Task: estimate the PET-MAD-S 1.6 (machine-learned potential) result for BaZnGeSi2 (I-4m2).
Answer: compression modulus 62 GPa

Task: estimate the HSE06 result for WNbTaSi₆ (P2, No. 3).
Answer: ΔH_f -0.48 eV/atom